Computed values

Q: What does r2SCAN+rVV10 give for wurtzite ZnO with Na on 4.17% of the cation sites and In on 4.17% of the cation sites (stress-free, one quasi-random Zn44Na2In2O48 cell)?
A: The effective coordination of Zn atoms is 4.0, the mean bond length at Zn sites is 1.968 Å, the effective coordination of Na atoms is 4.0, the mean bond length at Na sites is 2.196 Å, the effective coordination of In atoms is 4.0 and the mean bond length at In sites is 2.060 Å.

Task: estimate the CCSD(T)//ωB97X-D3(BJ) result for gaseous SiEt2Cl2 (name: dichlorodiethylsilane) (remark: not checked against measurements).
Answer: vertical IE 10.47 eV and adiabatic IE 9.68 eV

Task: estimate the rev-vdW-DF2//PBE0-D3(BJ) result for the gas-phase reaction Al(N(CH3)2)2Cp → Al(N(CH3)2)2 + Cp (remark: not checked against measurements).
Answer: reaction enthalpy at 298 K 292.7 kJ/mol

Task: estimate the RPBE result for diffusion of the Co vacancy along the coincidence interface of B20 CoSi(001) with Ti-terminated TiN(111) (matched at 6:15 surface cells, rotated by 0°, TiN strained by 1.5% and -2.4%) (remark: the same calculation in r2SCAN missed its lab check; an idealized interface; not relaxed in its magnetic state; the interface was relaxed in a higher electronic state).
Answer: defect segregation energy, E$_{seg}$, from the CoSi bulk to the boundary (negative for attraction) -0.21 eV

Q: What does PBE0-D3(BJ)//ωB97X-D3(BJ) give for electron-impact cracking of Pt(PF$_3$)$_3$ gas to Pt(PF$_3$)$_2$⁺ + PF$_3$ + 2e⁻ (remark: not checked against measurements)?
A: The thermodynamic energy threshold E$_{thr}$ at 0 K is 9.98 eV.

Task: estimate the rev-vdW-DF2 result for TiCpCl2 adsorbed on Al-terminated Al3Ti(110).
Answer: sum of net atomic Bader charges over the adsorbate -0.74 e, ΔΦ$_{ads}$ at an area of 1.4 nm² per adsorbate -0.19 eV and highest-frequency harmonic mode of the adsorbate 3162 cm-1

Task: estimate the DD-PBE0 on HSE06 geometries result for O$_{i}$ in monoclinic HZO (Pc) (polar orthorhombic phase, Hf and Zr in alternate (001) planes, charge -1, spin 1/2, about C1 symmetry, nucleus: Hf with 8 O at 2.05 to 2.33 Å, 4.32 Å from the atom with the most spin) (remark: this charge is never the stable one).
Answer: N↑ − N↓ in the atom's Voronoi cell 0.018 electrons

Q: What does r2SCAN+rVV10 give for the reaction LaH3* → La vacancy + LaH3(g) at a top La atom (originally bonded to 9 F) on LaF$_3$(0001) (1.33 nm² supercell) (remark: not checked against measurements)?
A: The E$_{des}$ of the etch product is 6.78 eV.